DFT results

Compound & Space group & Theory & Magnetization M [μB per atom] \\
\hline
GaLuO$_3$ & R$\bar{3}$c, #167 & r2SCAN meta-GGA & 0.00 \\
ordered ZnSe$_{0.75}$S$_{0.25}$ & P$\bar{4}$3m, #215 & r2SCAN meta-GGA & 0.00 \\